Computed values

According to r²SCAN with half a core hole, an O atom (of a hydroxyl; neighbours In at 2.11 Å (which has 5 O), Zn at 2.17 Å (4 O), Zn at 2.19 Å (4 O); H at 0.973 Å; 0.97 Å from the defect) at interstitial H (charge +1; as a hydroxyl; nearest metals In at 2.6 Å, Zn at 2.7 Å, Zn at 2.7 Å, Zn at 2.7 Å and Ga at 3.3 Å) in underdense amorphous InGaZnO4 of density 5.24 g/cm³ (spectrum broadened by 1 eV, photon energies calibrated using the experimental ZnO peak) (remark: not checked against measurements; a learned potential made the glass) has a σ_abs at the only O K-edge peak of 1.77 Mb.